CsCl-type AgMg | DFT-PBEsol | bulk modulus 72 GPa [measured: bulk modulus = 64.8 GPa (beta', single crystal, 350 K, from single-crystal elastic constants)]
Hg3S2Te in Imm2, No. 44 | PET-OMAD-S (machine-learned potential) | bulk modulus 50 GPa
La2GaSn2Ge in P-6m2 | DFT-PBEsol | bulk modulus 62 GPa
AuPtY2 in Amm2, No. 38 | PET-OMAD-S (machine-learned potential) | bulk modulus 96 GPa
AsCaIZn in R-3m, No. 166 | rVV10 | bulk modulus 30 GPa
La4Lu2O9 in P3m1, No. 156 | PET-OMAD-S (machine-learned potential) (remark: doubtful: it relaxed to a cell whose proportions differ from the given one's by over 8%) | bulk modulus 145 GPa
TiRu2Si in Fm-3m | PET-OMAD-S (machine-learned potential) | bulk modulus 242 GPa
MgNi2Ta in Fm-3m, No. 225 | DFT (LDA) | bulk modulus 186 GPa
AsC2Hf4Te in P-6m2, No. 187 | SevenNet-l3i5 (machine-learned potential) | bulk modulus 167 GPa
Be2Si2Bi3Sb in C2 | DFT-PBEsol | bulk modulus 54 GPa
MoSi2Ti in Pmn21, No. 31 | SevenNet-0 (machine-learned potential) | bulk modulus 173 GPa
NiPdSi in P4/nmm, No. 129 | DFT-HSE06 | bulk modulus 203 GPa
BaRh2Zn in R-3m, No. 166 | DFT-PBEsol | bulk modulus 80 GPa
CaP2Ta in R-3m, No. 166 | DFT-PBEsol | bulk modulus 106 GPa
Cd5Mg2Te7 in Imm2, No. 44 | PET-OMat-S (machine-learned potential) | bulk modulus 35 GPa
Ca2N2Pt in I4/mmm, No. 139 | SevenNet-l3i5 (machine-learned potential) | bulk modulus 66 GPa
Br2Cl2KPdRb in P2/m, No. 10 | DFT-PBEsol | bulk modulus 12 GPa
Ba3La4Se9 in R3, No. 146 | DFT-PBEsol | bulk modulus 44 GPa
AlGaInN5Sc2 in Cm, No. 8 | DFT-PBEsol | bulk modulus 203 GPa
BaO3Pd in C2/m, No. 12 | DFT-PBEsol | bulk modulus 83 GPa
CuGeHf2 in P4/mmm, No. 123 | DFT-PBEsol | bulk modulus 138 GPa
CNVZr in R3m, No. 160 | PET-OMat-S (machine-learned potential) | bulk modulus 251 GPa
VW7 in P4/mmm | DFT-PBEsol | bulk modulus 310 GPa
V3ZnC2 in P63/mmc | DFT-HSE06 | bulk modulus 205 GPa